Computed values

Within DFT-LDA, Ta substituting for Ti (14-fold site) in Ti3Ru (space group P4/mmm) (1 in 24) is found to have an electronic density of states near the Fermi level (within about 0.4 eV) of 1.168 states/eV per atom. Al11MnLa (space group No. 2) was studied in GGA-PBEsol, where its electronic density of states near the Fermi level (within about 0.4 eV) equals 0.479 states/eV per atom. A tin atom occupying a titanium lattice site (Sn_Ti) (site 4 of 4) in ordered Hf0.25Zr0.5Ti1.25N (space group No. 25) (site fraction 1/15) was studied in HSE06 hybrid DFT, where its electronic density of states near the Fermi level (within about 0.4 eV) equals 0.373 states/eV per atom. Within DFT-LDA, an oxygen atom occupying a carbon lattice site (O_C) in AlZr3C2 MAX phase (space group No. 194) (6.25% O doping) is found to have an electronic density of states near the Fermi level (within about 0.4 eV) of 0.312 states/eV per atom. Within HSE06 hybrid DFT, a zirconium atom occupying a lanthanum lattice site (Zr_La) in InLa2Ge2 (space group No. 127) (25% Zr doping) is found to have an electronic density of states near the Fermi level (within about 0.4 eV) of 0.339 states/eV per atom. Within HSE06 hybrid DFT, RuIr2Ti4 (space group No. 2) (remark: doubtful: the average over energy may be far from the value at the Fermi level itself, and can even change the other way) is found to have an electronic density of states near the Fermi level (within about 0.4 eV) of 0.348 states/eV per atom. ZrS (space group P4/nmm) was studied in vdW-DF3-opt2, where its electronic density of states near the Fermi level (within about 0.4 eV) equals 0.632 states/eV per atom. ordered W0.5Mo4.5Ge3 (space group No. 5) was studied in HSEsol, where its electronic density of states near the Fermi level (within about 0.4 eV) equals 0.476 states/eV per atom. A neutral titanium-site vacancy (V_Ti) (site 3 of 4) in Ti4ZrHfN6 (space group No. 156) (periodic cell with 48 atoms) was studied in HSE06 hybrid DFT, where its electronic density of states near the Fermi level (within about 0.4 eV) equals 0.287 states/eV per atom. Within GGA-PBEsol, a neutral Sb vacancy in Co4SnSb12 (space group Im-3) (34-atom cell) is found to have an electronic density of states near the Fermi level (within about 0.4 eV) of 0.253 states/eV per atom. A neutral palladium-site vacancy (v_Pd) (site 3 of 4) in Pd9VTa2 (space group No. 123) (periodic cell with 24 atoms) was studied in r2SCAN meta-GGA (remark: not the ground state), where its electronic density of states near the Fermi level (within about 0.4 eV) equals 0.608 states/eV per atom, its spin polarization ratio near the Fermi energy equals 33.60 %, its net spin magnetic moment per cell equals 6.18 μB and its highest spin moment of any atom equals 2.354 μB. L12 Cu3Pd (space group No. 221) was studied in AM05, where its electronic density of states near the Fermi level (within about 0.4 eV) equals 0.401 states/eV per atom. A neutral silver-site vacancy (V_Ag) in SnAgPd2 (space group No. 123) (periodic cell with 32 atoms) was studied in GGA-PBEsol, where its electronic density of states near the Fermi level (within about 0.4 eV) equals 0.453 states/eV per atom. Ga4PdIr2Ba (space group No. 166) was studied in DFT-LDA (remark: doubtful), where its electronic density of states near the Fermi level (within about 0.4 eV) equals 0.378 states/eV per atom. Within r²SCAN+SOC, Nb3TaCa3N8 (space group No. 166) is found to have an electronic density of states near the Fermi level (within about 0.4 eV) of 0.245 states/eV per atom. Within MN15-L, Cd substituting for In in Zr2InAl (space group I-4m2) (20% Cd) is found to have an electronic density of states near the Fermi level (within about 0.4 eV) of 0.651 states/eV per atom. Within r2SCAN meta-GGA, a neutral iridium antisite on the tin site (Ir_Sn) in SnGaIr2Ba (space group No. 129) (periodic cell with 30 atoms) is found to have an electronic density of states near the Fermi level (within about 0.4 eV) of 0.505 states/eV per atom. A silver atom occupying a magnesium lattice site (Ag_Mg) in PtLaMg (space group No. 129) (site fraction 1/8) was studied in r2SCAN meta-GGA, where its electronic density of states near the Fermi level (within about 0.4 eV) equals 0.601 states/eV per atom. Within HSE12, Ga3Nb3Ti7Sb3 (space group No. 189) is found to have an electronic density of states near the Fermi level (within about 0.4 eV) of 0.505 states/eV per atom. A neutral Ta-on-Mo antisite in TaMoS3Te (space group Imm2) (24-atom cell) was studied in HSE06 hybrid DFT (remark: doubtful: the cells may differ in a second way, such as a distortion that only some of them made, so their differences needn't come from the stated change), where its electronic density of states near the Fermi level (within about 0.4 eV) equals 0.264 states/eV per atom. Within GGA-PBEsol, an aluminum atom occupying a gallium lattice site (Al_Ga) in Ga2Cu2ScY (space group No. 164) (site fraction 1/12) is found to have an electronic density of states near the Fermi level (within about 0.4 eV) of 0.572 states/eV per atom. Ag2Te2O7 (space group Imma) was studied in DFT-LDA, where its electronic density of states near the Fermi level (within about 0.4 eV) equals 0.328 states/eV per atom. Within TASK, a neutral In-on-Ru antisite (next to 6 Ru and 8 Ta) in Ta2Ru3In (space group P4/mmm) (24-atom cell) is found to have an electronic density of states near the Fermi level (within about 0.4 eV) of 0.728 states/eV per atom. La3SnO3 (space group P-1) was studied in r²SCAN+rVV10 (remark: doubtful), where its electronic density of states near the Fermi level (within about 0.4 eV) equals 0.208 states/eV per atom. Within revTPSS, WBe12 (space group No. 139) is found to have an electronic density of states near the Fermi level (within about 0.4 eV) of 0.150 states/eV per atom. TaW3S3Se5 (space group P3m1) was studied in r²SCAN+D3(BJ), where its electronic density of states near the Fermi level (within about 0.4 eV) equals 0.196 states/eV per atom. Zr2CN (space group No. 156) was studied in r2SCAN meta-GGA, where its electronic density of states near the Fermi level (within about 0.4 eV) equals 0.242 states/eV per atom. Within GGA-PBEsol, a zinc atom occupying a tin lattice site (Zn_Sn) (6-fold site) in Sn3RuLa (space group No. 107) (site fraction 1/15) is found to have an electronic density of states near the Fermi level (within about 0.4 eV) of 0.494 states/eV per atom. Within HSE06 hybrid DFT, a neutral interstitial hydrogen atom (H_i) in ZnZr6Sb2 (space group No. 157) (periodic cell with 27 atoms) is found to have an electronic density of states near the Fermi level (within about 0.4 eV) of 0.398 states/eV per atom. B substituting for C in Ca2NiAgC (space group P4/mmm) (1 in 6) was studied in GGA-PBEsol, where its electronic density of states near the Fermi level (within about 0.4 eV) equals 0.392 states/eV per atom. Within GGA-PBEsol, a sulfur atom occupying a tellurium lattice site (S_Te) (next to 1 Ge and 2 Sb) in a sheet of GeSbTe3 (8.33% S doping) is found to have an electronic density of states near the Fermi level (within about 0.4 eV) of 0.489 states/eV per atom. Zn substituting for Al in CoAl2 (space group P4/mmm) (1 in 16) was studied in BEEF-vdW, where its electronic density of states near the Fermi level (within about 0.4 eV) equals 0.439 states/eV per atom.